First-principles data

formula & space group & case & functional & remark & isotropic part a_iso of the ¹⁸¹Ta hyperfine tensor [MHz] \\
\hline
monoclinic HfO2 & No. 14 & tantalum-for-hafnium substitution neighboring an indium-for-hafnium substitution, charge +1, spin 1/2, about C1 symmetry, nucleus: Ta with 7 O at 1.93 to 2.25 Å, part of the defect, 3.71 Å from the atom with the most spin & DD-PBE0 on HSE06 geometries & transition-metal guests' couplings missed their lab check; the PAW potential made test molecules' isotropic parts too large; the isotropic part lacks core polarization & -2.12 \\